Computed values

| Compound | Symmetry | System | Functional | Remark | DOS within ~0.2 eV of E_F [states/eV per atom] |
|---|---|---|---|---|---|
| Sr5Mg | P-62m | (10-10) surface, 18.2 Å film | HSE06 | doubtful | 0.710 |
| Ga₂Ag₂Ca (100) | P4/nmm | film thickness 8.6 Å | PBEsol | doubtful | 0.531 |